DFT results

* orthorhombic ZnIn2GeN4 (Pmn2_1), temperature: 600, bands: hse06, carriers: electrons, doping: 19: perturbation theory (r2SCAN) electronic dielectric constant supplied to AMSET 6.7
* rhombohedral InSiTe3 (R-3), temperature: 600, bands: hse06, carriers: electrons, doping: 19: perturbation theory (r2SCAN) electronic dielectric constant supplied to AMSET 10.8
* Sc4C3 (I-43d), temperature: 300, bands: hse06, carriers: electrons, doping: 19: perturbation theory (r2SCAN) electronic dielectric constant supplied to AMSET 16.5
* trigonal BiGeTe3 (P-31m), temperature: 600, bands: hse06, carriers: electrons, doping: 19: perturbation theory (r2SCAN) electronic dielectric constant supplied to AMSET 14.8